{"formula": "3-hexyne adsorbed on bare Cu(111)", "case": "adsorbed without dissociation, 0.67/nm²", "xc": "vdW-DF2", "shortest C-Cu bond length between adsorbate and surface [Å]": 2.15}